Calculated properties

transition-state theory on r²SCAN+rVV10 run on amorphous HfO2 surface bearing 6.7 OH groups per nm², reaction O-H* + Hf(NMe2)4 → O-Hf(NMe2)3* + HNMe2 (Hf(NMe2)4 = tetrakis(dimethylamido)hafnium) at a full inhibitor layer of (dimethylamino)dimethyl(3,3,3-trifluoropropyl)silane (bound by SiMe2(C2H4CF3)(NMe2) + H* → SiC5H10F3* + C2H7N; 1.7 per nm²), less one molecule per cell,, 1.19 nm² cell, gas at 10 Pa (remark: not checked against measurements; from a constrained structure, not a true saddle; one patch of a glass that a learned potential made; the true top may be higher; with estimated vibrations) finished: log10 of the pre-exponential factor for the reaction from the adsorbed state in s⁻¹ at 250 °C = 9.9, log10(k/s⁻¹) from the adsorbed state at 250 °C = 9.4, log10 of the probability of reaction per gas-surface collision at 250 °C = -0.5
transition-state theory on rev-vdW-DF2//r²SCAN+rVV10 run on bare TiN(100), reaction RuO4 → RuO3* + O* at a full inhibitor layer of 1,2,4-triazole (bound by triazole → C2H2N3* + ½ H2; 5.6 per nm²), 1.78 nm² cell, gas at 10 Pa (remark: not checked against measurements; from a constrained structure, not a true saddle; the top may be a constrained point on the way into the layer; with estimated vibrations) finished: lg(r_net / s⁻¹) per site, competing pathways excluded, T = 250 °C = -13.0, lg(r_net / s⁻¹) per site, competing pathways excluded, T = 350 °C = -11.0
transition-state theory on ωB97M-V//r²SCAN+rVV10 run on amorphous SiO2 dried to 1.4 free OH per nm², with strained Si atoms exposed, reaction O-H* + HfCl4 → O-HfCl3* + HCl, 1.45 nm² cell, gas at 10 Pa (remark: r2SCAN+rVV10 missed its lab check on sticking probabilities; a lower path may exist; one patch of a glass that a learned potential made; the slab has a lower form; with estimated vibrations) finished: log10(k/s⁻¹) from the adsorbed state at 250 °C = 3.5
transition-state theory on r²SCAN+rVV10 run on bare Ru(0001), reaction Ru(EtCp)2 → C14H17Ru* + H* (by C-H scission; Ru(EtCp)2 = bis(ethylcyclopentadienyl)ruthenium) at a full inhibitor layer of CF3C2H4SH (bound by CF3C2H4SH → C3H4SF3* + ½ H2; 5.7 per nm²), less one molecule per cell,, 1.57 nm² cell, gas at 10 Pa (remark: not checked against measurements; the reference layer relaxed to a lower form; with estimated vibrations) finished: Arrhenius activation energy of the surface reaction starting from the adsorbed state at 250 °C = 1.35 eV, log10 of the pre-exponential factor for the reaction from the adsorbed state in s⁻¹ at 250 °C = 12.8, log10(k/s⁻¹) from the adsorbed state at 250 °C = -0.2, log10 of the rate constant of the reverse reaction in s⁻¹ at 250 °C = 9.5, log10 of the probability of reaction per gas-surface collision at 250 °C = -11.9
r²SCAN+rVV10 run on W(110), with half a layer of O in threefold hollows (2×1), bis(ethylcyclopentadienyl)ruthenium adsorbed on a full inhibitor layer of butanethiol (bound by BuSH → C4H9S* + ½ H2; 5.3 per nm²), 1.70 nm² cell finished: shortest distance from the molecule's C to an inhibitor's H = 2.71 Å, precursor Ru height above the top non-hydrogen atom of the undisturbed layer = 2.5 Å, Bader charge of the adsorbate = 0.02 e
transition-state theory on r²SCAN+rVV10 run on bare Cu(111), reaction [C4H9S]* + Ru(chd)(CO)3 → [C4H9S]Ru(chd)(CO)2* + CO (Ru(chd)(CO)3 = tricarbonyl(1,3-cyclohexadiene)ruthenium) at a full inhibitor layer of butanethiol (bound by BuSH → C4H9S* + ½ H2; 6.1 per nm²), less one molecule per cell,, 1.48 nm² cell, gas at 10 Pa (remark: not checked against measurements; from a constrained structure, not a true saddle; with estimated vibrations) finished: Arrhenius activation energy of the surface reaction starting from the adsorbed state at 250 °C = 3.11 eV, log10 of the pre-exponential factor for the reaction from the adsorbed state in s⁻¹ at 250 °C = 12.5, log10(k/s⁻¹) from the adsorbed state at 250 °C = -17.4, log10 of the probability of reaction per gas-surface collision at 250 °C = -30.8